Calculated properties

We ran TASK on a regular Si-Si bond near the interface of SiO2 on Si0.5Ge0.5(001) strained to Si (1.5 Å into the Si0.5Ge0.5 from interface 1, at a site bonded to 1 Ge + 1 O + 2 Si) (remark: one site in one model; shallow levels aren't counted) and found that its equilibrium trap charge state with the Fermi level at Ev of Si0.5Ge0.5 is 0.00 e and its stable charge state at the CBM of Si0.5Ge0.5 is -1 e.